Computed values

orthorhombic CsCuPdF5 (Imma) by DFT (r2SCAN) → ΔHf -2.01 eV atom⁻¹
monoclinic UO3·H2O (Cc), ISPIN = 1 by r²SCAN+rVV10 → ΔHf -2.26 eV atom⁻¹; vs experiment: UO3(H2O) (phase not stated): formation enthalpy = -375.4 kcal/mol (298 K)
KNa2Be3Sb3 (P-62m) by DFT (r2SCAN) → ε∞ (r2SCAN) 7.48
O (C2/m) by r²SCAN+D4 → density 1.81 g/cm³, E_compound − E_competing phases -66 meV per atom; vs experiment: O2 (solid, Pm-3n): density = 1.359 g/cm³ (solid at melting point)